Q: What does transition-state theory on HSE06-D3(BJ)//r2SCAN+rVV10 with a ωB97M-V cluster correction give for the reaction BH2* + H* → BH* + H2(g) (elimination from an adsorbed fragment; the group's H leaves with the other site's H) at neighbouring atoms of two dimers in one row (Ge-BH2 and Ge-H) on otherwise H-covered Si(001)-2×1 (2.36 nm² cell) (remark: not checked against measurements; a lower path may exist; other bonds change too; the surface rearranged as it relaxed)?
A: The log₁₀ of the first-order rate constant for barrier crossing at 400 °C, in s⁻¹ is -9.3, the log₁₀ of the first-order rate constant for barrier crossing at 600 °C, in s⁻¹ is -3.8, the log₁₀ of the first-order rate constant for barrier crossing at 800 °C, in s⁻¹ is -0.4 and the log₁₀ of the first-order rate constant for barrier crossing at 1000 °C, in s⁻¹ is 2.0.

Task: estimate the transition-state theory on rev-vdW-DF2//r2SCAN+rVV10 result for the reaction O-GaMe2* + H2O → O-GaMe(OH)* + CH4 (co-reactant's ligand exchange; following O-H* + GaMe3 → O-GaMe2* + CH4; the grafted Ga is bonded to one O and one OH of the surface) on α-cristobalite SiO2(101) with 4.9 single silanols per nm² (1.63 nm² cell) (remark: r2SCAN+rVV10 missed its lab check on barriers).
Answer: lg(k/s⁻¹), adsorbed state → TS, at 300 °C 2.7 and lg(k/s⁻¹), adsorbed state → TS, at 400 °C 4.0

Task: estimate the transition-state theory on rev-vdW-DF2//r2SCAN+rVV10 result for the reaction H* + H* → H2(g) (recombinative desorption) at the two atoms of one dimer (Si-H and C-H) on Si(001)-(2×1)-H surface (in-plane supercell area 2.36 nm²) (remark: r2SCAN+rVV10 missed its lab check on barriers).
Answer: log₁₀ of the first-order rate constant for barrier crossing at 400 °C, in s⁻¹ -7.4, log₁₀ of the first-order rate constant for barrier crossing at 600 °C, in s⁻¹ -2.6, log₁₀ of the first-order rate constant for barrier crossing at 800 °C, in s⁻¹ 0.4 and log₁₀ of the first-order rate constant for barrier crossing at 1000 °C, in s⁻¹ 2.5

Task: estimate the transition-state theory on RPBE//r2SCAN+rVV10 result for the reaction Cl* + H* → HCl(g) (recombinative desorption; both atoms leave one Ge atom) with both atoms from the first of two neighbouring top atoms that aren't dimerised (GeH-Cl and SnH-H) on otherwise H-saturated Ge(001)(2×1) (in-plane supercell area 2.56 nm²) (remark: r2SCAN+rVV10 missed its lab check on barriers).
Answer: log₁₀ of the first-order rate constant for barrier crossing at 300 °C, in s⁻¹ 0.2, log₁₀ of the first-order rate constant for barrier crossing at 400 °C, in s⁻¹ 2.2 and log₁₀ of the first-order rate constant for barrier crossing at 500 °C, in s⁻¹ 3.7

Q: What does transition-state theory on ωB97M-V//r2SCAN+rVV10 with a CCSD(T) cluster correction give for the reaction SiCl2(g) + Cl* → SiCl3* (insertion in a surface bond) at a surface Si atom on Cl-covered Si(110) (1.25 nm² cell) (remark: not checked against measurements; includes the strain of a crowded layer)?
A: The lg(k/s⁻¹), adsorbed state → TS, at 800 °C is 4.5 and the lg(k/s⁻¹), adsorbed state → TS, at 1000 °C is 5.6.

Q: What does transition-state theory on rev-vdW-DF2//r2SCAN+rVV10 give for the reaction SiH2Cl2(g) → SiHCl2* + H* (dissociative adsorption; SiHCl2 goes to the P atom and H to the Si atom) at the two atoms of one dimer (bare Si and bare P) on clean Si(001)-(2×1) surface (in-plane supercell area 2.36 nm²) (remark: r2SCAN+rVV10 missed its lab check on barriers; a lower path may exist)?
A: The lg(k/s⁻¹), adsorbed state → TS, at 800 °C is 9.0 and the lg(k/s⁻¹), adsorbed state → TS, at 1000 °C is 9.4.

Task: estimate the transition-state theory on rev-vdW-DF2//r2SCAN+rVV10 result for the etch step HCl(g) → Cl (on 1 Si) + H (on 1 N) (HCl splitting its H-Cl bond, starting over Si and N) on bare β-Si3N4(10-10) (1.32 nm² cell) (remark: not checked against measurements; a barrierless path may exist).
Answer: log₁₀[k(25 °C)/s⁻¹] for reaction from the adsorbed complex 11.1, log₁₀[k(250 °C)/s⁻¹] for reaction from the adsorbed complex 11.7 and log₁₀[k(600 °C)/s⁻¹] for reaction from the adsorbed complex 12.0

Q: What does transition-state theory on HSE06-D3(BJ)//r2SCAN+rVV10 give for the reaction O-H* + O-AlEt2* → (O)2AlEt* + C2H6 (later ligand exchange; following O-H* + AlEt3 → O-AlEt2* + C2H6; the grafted Al is bonded to one O and one OH of the surface) on hydroxylated α-Al2O3(0001), with 15.3 bridging OH per nm² (1.37 nm² cell) (remark: r2SCAN+rVV10 missed its lab check on barriers)?
A: The log₁₀ of the first-order rate constant for barrier crossing at 100 °C, in s⁻¹ is 3.9, the log₁₀ of the first-order rate constant for barrier crossing at 200 °C, in s⁻¹ is 5.9, the log₁₀ of the first-order rate constant for barrier crossing at 300 °C, in s⁻¹ is 7.1 and the log₁₀ of the first-order rate constant for barrier crossing at 400 °C, in s⁻¹ is 8.1.

Q: What does transition-state theory on RPBE//r2SCAN+rVV10 give for the reaction O-H* + O-W(NtBu)2(NMe2)* → (O)2W(NtBu)2* + HNMe2 (later ligand exchange; following O-H* + W(NtBu)2(NMe2)2 → O-W(NtBu)2(NMe2)* + HNMe2; the grafted W is bonded to one O and one OH of the surface) on amorphous InGaZnO4 surface with an OH density of 6.9 nm⁻² (in-plane supercell area 1.16 nm²) (remark: r2SCAN+rVV10 missed its lab check on barriers; one patch of a glass that a learned potential made)?
A: The log₁₀ of the first-order rate constant for barrier crossing at 100 °C, in s⁻¹ is 0.1, the log₁₀ of the first-order rate constant for barrier crossing at 200 °C, in s⁻¹ is 2.8, the log₁₀ of the first-order rate constant for barrier crossing at 300 °C, in s⁻¹ is 4.5 and the log₁₀ of the first-order rate constant for barrier crossing at 400 °C, in s⁻¹ is 5.7.

Q: What does transition-state theory on r2SCAN+rVV10 give for the reaction MoCl5 → MoCl4* + Cl* (dissociative adsorption) on adsorbate-free Cu(110) (in-plane supercell area 1.08 nm²) (remark: this method missed its lab check on barriers)?
A: The lg(k/s⁻¹), adsorbed state → TS, at 100 °C is 9.0, the lg(k/s⁻¹), adsorbed state → TS, at 200 °C is 9.9, the lg(k/s⁻¹), adsorbed state → TS, at 300 °C is 10.4 and the lg(k/s⁻¹), adsorbed state → TS, at 400 °C is 10.8.

Task: estimate the transition-state theory on rev-vdW-DF2//r2SCAN+rVV10 result for the reaction N2H4(g) → N2H3* + H* (dissociative adsorption; N2H3 goes to the Ga adatom and H to the N rest atom) at an adatom and the nearest rest atom (bare Ga and bare N) on clean GaN(000-1)-(2×2) surface with Ga adatoms (in-plane supercell area 1.05 nm²) (remark: r2SCAN+rVV10 missed its lab check on barriers).
Answer: lg(k/s⁻¹), adsorbed state → TS, at 700 °C 11.9, lg(k/s⁻¹), adsorbed state → TS, at 900 °C 12.1 and lg(k/s⁻¹), adsorbed state → TS, at 1100 °C 12.2

Task: estimate the transition-state theory on rev-vdW-DF2//r2SCAN+rVV10 result for the etch step *MoI3 + *I → MoI4(g) (the Mo is an adatom, and takes I from the terrace) on Mo(110) with 3.6 I per nm² on its terrace (1.12 nm² cell) (remark: not checked against measurements; the products lie above the transition state).
Answer: log10 of the barrier-crossing rate constant in s⁻¹ at 25 °C 9.5, log10 of the barrier-crossing rate constant in s⁻¹ at 250 °C 10.8 and log10 of the barrier-crossing rate constant in s⁻¹ at 600 °C 11.4

Q: What does transition-state theory on RPBE//r2SCAN+rVV10 give for the reaction Sn (second layer) + Si (top layer) → Sn (top layer) + Si (second layer) (direct exchange between the top two layers; the two bonded atoms swap places directly, with no adatom or vacancy to help) on clean Si(001)-2×1 at an in-plane strain of −1.5% (in-plane supercell area 2.29 nm²) (remark: not checked against measurements; a bare dimer is flat rather than buckled in some state; a spin crossing wasn't calculated; a structure isn't fully relaxed; its electronic state is in doubt)?
A: The log₁₀ of the first-order rate constant for barrier crossing at 400 °C, in s⁻¹ is 8.3, the log₁₀ of the first-order rate constant for barrier crossing at 600 °C, in s⁻¹ is 9.5, the log₁₀ of the first-order rate constant for barrier crossing at 800 °C, in s⁻¹ is 10.2 and the log₁₀ of the first-order rate constant for barrier crossing at 1000 °C, in s⁻¹ is 10.7.